a-HfO2 (6.7 OH/nm²), reaction O-H* + Hf(MeCp)2Me(OMe) → O-Hf(MeCp)2Me* + MeOH (Hf(MeCp)2Me(OMe) = methoxo(methyl)bis(methylcyclopentadienyl)hafnium) at a full inhibitor layer of acetylacetone (enol) (bound by Hacac + OH* → C5H7O2* + H2O; 3.3 per nm²), lateral cell area 1.19 nm², under 10 Pa of gas by transition-state theory on r²SCAN+rVV10 (remark: not checked against measurements; a higher saddle may lie on the way; a lower path may exist; a spectator ligand has slipped on or left its metal; a surface atom is drawn up, over an unknown barrier; an unconfirmed saddle; one patch of a glass that a learned potential made; with estimated vibrations) → log10(net TOF / s⁻¹) at 150 °C, without competing reactions -35.7, log10(net TOF / s⁻¹) at 250 °C, without competing reactions -29.6, log10(net TOF / s⁻¹) at 350 °C, without competing reactions -25.5
bare Co(0001) slab, reaction [C4H9S]* + HfCl4 → Cl* + [C4H9S]HfCl3 at a full inhibitor layer of butanethiol (bound by BuSH → C4H9S* + ½ H2; 6.1 per nm²), less one molecule per cell,, lateral cell area 1.47 nm², under 10 Pa of gas by transition-state theory on optB88-vdW//r²SCAN+rVV10 (remark: not checked against measurements; from a constrained structure, not a true saddle; the products lie above the transition state; the separated products may be too high; the top may be a constrained point on the way into the layer; with estimated vibrations) → log10(net TOF / s⁻¹) at 150 °C, without competing reactions -11.7, log10(net TOF / s⁻¹) at 250 °C, without competing reactions -8.2, log10(net TOF / s⁻¹) at 350 °C, without competing reactions -5.9
bare Mo(110), reaction MoO2(acac)2 → C10H13MoO6* + H* (by C-H scission; MoO2(acac)2 = bis(acetylacetonato)dioxomolybdenum) at a full inhibitor layer of bis(dimethylamino)dimethylsilane (bound by SiMe2(NMe2)2 → SiC6H17N2* + ½ H2; 2.0 per nm²), less one molecule per cell,, 1.54 nm² cell, gas at 10 Pa by transition-state theory on rev-vdW-DF2//r²SCAN+rVV10 (remark: not checked against measurements; assumes that the H is carried off; with estimated vibrations) → log10(net TOF / s⁻¹) at 150 °C, without competing reactions 4.1, log10(net TOF / s⁻¹) at 250 °C, without competing reactions 4.1, log10(net TOF / s⁻¹) at 350 °C, without competing reactions 4.1
a-Al2O3 (7.2 OH/nm²), reaction O-H* + Mo(PhEt)2 → O-Mo(PhEt)(PhEt·H)* (Mo(PhEt)2 = bis(ethylbenzene)molybdenum) at a full inhibitor layer of ethanol (bound by EtOH + OH* → C2H5O* + H2O; 5.4 per nm²), lateral cell area 1.11 nm², under 10 Pa of gas by transition-state theory on rev-vdW-DF2//r²SCAN+rVV10 (remark: not checked against measurements; a spectator ligand has slipped on or left its metal; crowded by its periodic images; from a constrained structure, not a true saddle; one patch of a glass that a learned potential made; the product can fall back, so it assumes a further step that takes 1 s; the slab has a lower form; with estimated vibrations) → log10(net TOF / s⁻¹) at 150 °C, without competing reactions -51.3, log10(net TOF / s⁻¹) at 250 °C, without competing reactions -44.6, log10(net TOF / s⁻¹) at 350 °C, without competing reactions -40.0
amorphous SiO2 with 4.1 OH per nm², reaction [C4H9O3P]H* + Ru(EtCp)2 → [C4H9O3P]Ru(EtCp)* + EtCpH (Ru(EtCp)2 = bis(ethylcyclopentadienyl)ruthenium) at a full inhibitor layer of butylphosphonic acid (bound by BuPO3H2 + OH* → PC4H10O3* + H2O; 3.4 per nm²), 1.45 nm² cell, gas at 10 Pa by transition-state theory on r²SCAN+rVV10 (remark: not checked against measurements; an upper limit; assumes that the by-product leaves freely; from a constrained structure, not a true saddle; one patch of a glass that a learned potential made; the final products' energy is unknown; the slab has a lower form; with estimated vibrations) → log10(net TOF / s⁻¹) at 150 °C, without competing reactions -29.7, log10(net TOF / s⁻¹) at 250 °C, without competing reactions -24.6, log10(net TOF / s⁻¹) at 350 °C, without competing reactions -21.2
bare Ru(0001), reaction C5H7O2* + H2 → Hacac + H* at a full inhibitor layer of acetylacetone (enol) (bound by Hacac → C5H7O2* + ½ H2; 2.5 per nm²), 1.57 nm² cell, gas at 10 Pa by transition-state theory on optB88-vdW//r²SCAN+rVV10 (remark: r2SCAN+rVV10 missed its lab check on layers' densities and losses; the adsorbed molecule has a nearly broken bond; the loss may only thin the layer; with estimated vibrations) → log10(net TOF / s⁻¹) at 150 °C, without competing reactions -7.5, log10(net TOF / s⁻¹) at 250 °C, without competing reactions -4.1, log10(net TOF / s⁻¹) at 350 °C, without competing reactions -1.9, log10(net TOF / s⁻¹) at 450 °C, without competing reactions -0.2
bare W(110), reaction [C2H3O2]* + Mo(PhEt)2 → [C2H3O2]Mo(PhEt)* + PhEt (Mo(PhEt)2 = bis(ethylbenzene)molybdenum) at a full inhibitor layer of acetic acid (bound by AcOH → C2H3O2* + ½ H2; 7.4 per nm²), less one molecule per cell,, 1.48 nm² cell, gas at 10 Pa by transition-state theory on rev-vdW-DF2//r²SCAN+rVV10 (remark: not checked against measurements; from a constrained structure, not a true saddle; the top may be a constrained point on the way into the layer; the true top may be higher; with estimated vibrations) → log10(net TOF / s⁻¹) at 150 °C, without competing reactions -36.2, log10(net TOF / s⁻¹) at 250 °C, without competing reactions -29.8, log10(net TOF / s⁻¹) at 350 °C, without competing reactions -25.5
β-Si3N4(0001) with 6.0 OH and 6.0 NH per nm², reaction N-H* + Hf(NMe2)4 → N-Hf(NMe2)3* + HNMe2 (Hf(NMe2)4 = tetrakis(dimethylamido)hafnium) at a full inhibitor layer of (dimethylamino)trimethylsilane (bound by SiMe3(NMe2) + H* → SiC3H9* + C2H7N; 2.0 per nm²), 1.50 nm² cell, gas at 10 Pa by transition-state theory on HSE06-D3(BJ)//r²SCAN+rVV10 (remark: not checked against measurements; from a constrained structure, not a true saddle; the final products' energy is unknown; the slab has a lower form; with estimated vibrations) → log10(net TOF / s⁻¹) at 150 °C, without competing reactions -66.7, log10(net TOF / s⁻¹) at 250 °C, without competing reactions -54.5, log10(net TOF / s⁻¹) at 350 °C, without competing reactions -46.2
clean TiN(100) surface, reaction HfI4 → HfI3* + I*, lateral cell area 1.16 nm², under 10 Pa of gas by transition-state theory on optB88-vdW//r²SCAN+rVV10 (remark: r2SCAN+rVV10 missed its lab check on sticking probabilities; the product can fall back, so it assumes a further step that takes 1 s) → log10(net TOF / s⁻¹) at 150 °C, without competing reactions -11.3, log10(net TOF / s⁻¹) at 250 °C, without competing reactions -9.0, log10(net TOF / s⁻¹) at 350 °C, without competing reactions -7.5, log10(net TOF / s⁻¹) at 450 °C, without competing reactions -6.3
bare Cu(111) slab, reaction RuO4 → RuO3* + O* at a full inhibitor layer of acetic acid (bound by AcOH → C2H3O2* + ½ H2; 6.7 per nm²), less one molecule per cell,, lateral cell area 1.48 nm², under 10 Pa of gas by transition-state theory on rev-vdW-DF2//r²SCAN+rVV10 (remark: not checked against measurements; the inhibitors move aside, over an unknown barrier; the product can fall back, so it assumes a further step that takes 1 s; with estimated vibrations) → log10(net TOF / s⁻¹) at 150 °C, without competing reactions -12.8, log10(net TOF / s⁻¹) at 250 °C, without competing reactions -10.2, log10(net TOF / s⁻¹) at 350 °C, without competing reactions -9.0
Cu2O(100) slab with 5.6 bridge-bonded OH per nm² (native Cu oxide model), reaction [C4H9S]* + Ru(EtCp)2 → EtCp* + [C4H9S]Ru(EtCp) (Ru(EtCp)2 = bis(ethylcyclopentadienyl)ruthenium) at a full inhibitor layer of butanethiol (bound by BuSH + OH* → C4H9S* + H2O; 5.6 per nm²), less one molecule per cell,, lateral cell area 1.43 nm², under 10 Pa of gas by transition-state theory on rev-vdW-DF2//r²SCAN+rVV10 (remark: not checked against measurements; a structure isn't fully relaxed; a surface atom is drawn up, over an unknown barrier; from a constrained structure, not a true saddle; the final products' energy is unknown; with estimated vibrations) → log10(net TOF / s⁻¹) at 150 °C, without competing reactions -54.4, log10(net TOF / s⁻¹) at 250 °C, without competing reactions -44.1, log10(net TOF / s⁻¹) at 350 °C, without competing reactions -37.0
W native oxide, modeled as a-WO3 with 4.1 OH/nm², reaction MoCl5 → MoCl4* + Cl*, lateral cell area 1.46 nm², under 10 Pa of gas by transition-state theory on optB88-vdW//r²SCAN+rVV10 (remark: r2SCAN+rVV10 missed its lab check on sticking probabilities; one patch of a glass that a learned potential made; the product can fall back, so it assumes a further step that takes 1 s; the saddle may be that of another motion; with estimated vibrations) → log10(net TOF / s⁻¹) at 150 °C, without competing reactions -3.1, log10(net TOF / s⁻¹) at 250 °C, without competing reactions -3.5, log10(net TOF / s⁻¹) at 350 °C, without competing reactions -5.1, log10(net TOF / s⁻¹) at 450 °C, without competing reactions -6.3